Simulation summary

r2SCAN+rVV10 gives the reaction Sn-O + HF → Sn-F + H-O of one molecule with one Sn-O bond in amorphous phase of SnO2 (at one 2.25 Å bond picked as typical, with the attacked Sn bonded to 6 O, and the leaving O to 3 Sn at angles of 106° and 118° to the bond, before the molecule comes) (remark: a learned potential made the glass) a Bader atomic charge Q of the attacked tin centre of 2.53 e and a Bader charge q(O) of the leaving atom of -1.28 e.